Simulation summary

According to DFT-PBEsol, HfTaO4 (P-42_1m, #113) has a near-Fermi-level density of states (DOS, window half-width ≈ 0.4 eV) of 0.483 states/eV per atom.
According to BEEF-vdW, WTa5Al2 (P-4m2, #115) has a near-Fermi-level density of states (DOS, window half-width ≈ 0.2 eV) of 1.321 states/eV per atom.
According to DFT (r2SCAN), V2Fe (I4/mmm, #139) (remark: doubtful) has an elastic stiffness coefficient c12 of 87.97 GPa, an elastic stiffness coefficient c13 of 97.50 GPa, an elastic stiffness coefficient c33 of 300.8 GPa, an elastic stiffness coefficient c44 of 103.9 GPa, a highest spin magnetic moment among all atomic sites of 2.044 μB and a Poisson's ratio ν_H in the Hill approximation of 0.248.
At the HSE06+BSE level, TlSrF3 (Pm-3m) shows a 50th-percentile optical transition energy of 6.704 eV.
At the hybrid DFT (HSE06) level, LaYAl2O6 (Pmma, #51) (Pmma-ordered, unlike-pair fraction 67%) shows a calculated band gap of 5.50 eV.
According to hybrid DFT (HSE06), CaTiCl6 (R-3, #148) has a V/N of 26.0 Å3/atom.
At the r2SCAN+rVV10 level, AuGaSTe (P3m1, #156) shows a near-Fermi-level density of states (DOS, window half-width ≈ 0.2 eV) of 0.346 states/eV per atom.
At the SevenNet-l3i5 (machine-learned potential) level, Bi2TeO6 (Aea2, #41) (+1.5% (001) biaxial strain) shows a strain energy E_s of 4.066 meV per atom and an avg. in-plane stress (+ = tension) of 3.019 GPa.
At the r2SCAN+SOC level, Rh5Fe (P4/mmm) (remark: not the ground state) shows a near-Fermi-level density of states (DOS, window half-width ≈ 0.2 eV) of 1.223 states/eV per atom, a highest spin magnetic moment among all atomic sites of 3.073 μB and a maximum absolute site-resolved orbital moment m_orb of 0.058 μB.
At the GW (G₀W₀@r2SCAN) level, AlCl3 (P2_1/c, #14) (at 8 GPa) shows a calculated lowest direct bandgap of 6.755 eV.
At the DFT-PBEsol level, LaCo2GeSb (P4/nmm) (on the lattice of LaAg2GeSb) shows a calculated band gap of 0.00 eV.
According to DFT (r2SCAN), SrRu2O6 (P-31m, #162) (+1.5% (11-20) biaxial strain) has a V/N of 13.9 Å3/atom.
At the PET-OMAD-S (machine-learned potential) level, YGa3 (Pm-3m, #221) (remark: without LO-TO splitting) shows a highest phonon wavenumber at q = 0 (without LO–TO splitting) of 203 cm^-1.
According to DFT (r2SCAN), HfZr4C4As (I4/mmm, #139) has a theoretical density of 7.643 g/cc, an average distance from each atom to its closest neighbor of 2.318 Å, a lattice parameter a of 3.464 Å, a c-axis length of 24.12 Å and a ⟨d_NN⟩ (As site, 6-fold coordination) of 2.519 Å.
At the DFT-PBEsol level, Mg2AlSbN4 (Pmn2_1, #31) shows a V/N of 12.6 Å3/atom.
At the DFT (LDA) level, TiNi3 (Pmmn, #59) (at 15 GPa) (remark: doubtful: the average over energy may be far from the value at the Fermi level itself, and can even change the other way) shows a near-Fermi-level density of states (DOS, window half-width ≈ 0.2 eV) of 0.451 states/eV per atom.